DFT results

MoGdO4Br in P-1, #2 was studied in r²SCAN and HSE06, where its electronic dielectric constant equals 3.64, its ionic part of the relative permittivity equals 6.79, its refr. index equals 1.91, its double refraction equals 0.119, its reflectance in the transparent region below the gap equals 0.097 and its optical polarizability equals 14.1 Å³ per formula unit.